{"compound": "iron cobalt nickel boride (FeCoNi2B2)", "space_group": "No. 8", "system": "Ir-on-Co substitution (Ir_Co), 1-in-6 replacement", "method": "r2SCAN", "unit cell dimension a [Å]": 7.008, "cell length b [Å]": 4.217, "c [Å]": 5.028, "average nearest-neighbor distance at the 15-coordinate dopant site [Å]": 2.526, "change in cell volume per atom [%]": 1.864}
{"compound": "intermetallic Sc3Pt2", "space_group": "No. 164", "system": "(10-10)-oriented surface, 3.9 Å thick film", "method": "LDA", "density of electronic states g(E) within roughly 0.2 eV on either side of the Fermi level [states/eV per atom]": 1.271}
{"compound": "YCaSeS", "space_group": "No. 160", "system": "(11-20)-oriented surface, 5.9 Å thick film", "method": "HISS", "remark": "doubtful: it includes the strain energy of another functional's geometry", "surface formation energy [J m⁻²]": 1.00}
{"compound": "Ni2SiO4 spinel", "system": "C-on-Si substitution (C_Si), 1-in-4 replacement", "method": "DD-RSH-CAM", "computed widest DOS gap near the Fermi level E_F [eV]": 5.898, "computed energy gap between occupied and unoccupied states [eV]": 5.898, "total spin magnetic moment of the cell [Bohr magnetons]": 16, "largest atomic spin magnetic moment [Bohr magnetons]": 1.834}
{"compound": "Al4In2P5Sb", "space_group": "No. 8", "system": "neutral P on the Al site (P_Al) (site 4 of 4), 36-atom cell, μ_i = μ_i(pure element)", "method": "HSE06", "remark": "doubtful: it includes the strain energy of another functional's geometry", "E_form [eV]": 3.32}
{"compound": "Nb2CSSe", "space_group": "No. 156", "method": "TM", "density of electronic states g(E) within roughly 0.2 eV on either side of the Fermi level [states/eV per atom]": 0.236}
{"compound": "barium ruthenium phosphide (BaRuP)", "space_group": "No. 129", "method": "vdW-DF2", "remark": "without LO-TO splitting", "top zone-centre optical mode [1/cm]": 318}
{"compound": "intermetallic V2Rh3", "space_group": "No. 71", "system": "(001)-oriented surface, 20.6 Å thick film", "method": "HSE06", "density of electronic states g(E) within roughly 0.2 eV on either side of the Fermi level [states/eV per atom]": 0.694}